DFT results

Si(100)-2×1 fully covered by Br-Si-Si-Br dimers, one impact of a neutral 50 eV Ar atom, incident at 55° from the normal, on a line that passes 1.80 Å from Br 2.1 Å above the top and 1.84 Å from Br 2.1 Å above the top, slab at 0 K, at the moment of the greatest force on the projectile
functional: DFT-r2SCAN
remark: not checked against measurements; one trajectory, not a mean
E<sub>pot</sub> − E<sub>pot</sub>(slab at rest, projectile at ∞): 22.37 eV

initially bare W(110) after adding 14.2 F per nm², one impact of a neutral 25 eV Ar atom, incident along the normal, aimed at a point 0.1 Å from the highest W atom, on a line that passes 1.27 Å from F 1.6 Å above the top and 1.48 Å from F 1.6 Å above the top, slab at 0 K, at the moment of the greatest force on the projectile
functional: PBEsol on r²SCAN geometries
remark: not checked against measurements; one trajectory, not a mean
E<sub>pot</sub> − E<sub>pot</sub>(slab at rest, projectile at ∞): 13.39 eV

fluorinated monoclinic HfO<sub>2</sub> (-111) with 18.3 fluorine atoms per square nanometre, after 4.6 replacements per square nanometre of an O atom by 2 fluorine atoms, one impact of a neutral 50 eV Ar atom, incident along the normal, on a line that passes 0.85 Å from F 2.1 Å below the top and 1.61 Å from Hf 2.9 Å below the top, slab at 0 K, at the moment of the greatest force on the projectile
functional: r²SCAN+rVV10 on r²SCAN geometries
remark: not checked against measurements; one trajectory, not a mean
E<sub>pot</sub> − E<sub>pot</sub>(slab at rest, projectile at ∞): 12.25 eV

bare Ru(0001), one impact of a neutral 25 eV Cl atom, incident along the normal, on a line that passes 0.77 Å from Ru at the top and 1.30 Å from Ru 2.0 Å below the top, slab at 0 K, at the moment of the greatest force on the projectile
functional: r²SCAN+rVV10 on r²SCAN geometries
remark: not checked against measurements; one trajectory, not a mean
E<sub>pot</sub> − E<sub>pot</sub>(slab at rest, projectile at ∞): 12.64 eV

Si<sub>0.5</sub>Ge<sub>0.5</sub>(100)-p(2×2) (clean, buckled dimers), one impact of a neutral 15 eV Ar atom, incident along the normal, aimed at a point 0.1 Å from the highest Si atom, on a line that passes 0.10 Å from Si 0.9 Å below the top and 1.97 Å from Ge 3.1 Å below the top, slab at 0 K, at the moment of the greatest force on the projectile
functional: RPBE on r²SCAN geometries
remark: not checked against measurements; one trajectory, not a mean
E<sub>pot</sub> − E<sub>pot</sub>(slab at rest, projectile at ∞): 8.52 eV

amorphous SiO2 with 4.1 Si-CH3 per nm², one impact of a neutral 15 eV Ar atom, incident along the normal, aimed at a point 0.1 Å from the middle of the widest gap between the top atoms, on a line that passes 1.83 Å from O 1.7 Å below the top and 1.53 Å from O 2.5 Å below the top, slab at 0 K, at the moment of the greatest force on the projectile
functional: PBEsol on r²SCAN geometries
remark: not checked against measurements; one trajectory, not a mean; a learned potential made the glass
E<sub>pot</sub> − E<sub>pot</sub>(slab at rest, projectile at ∞): 6.78 eV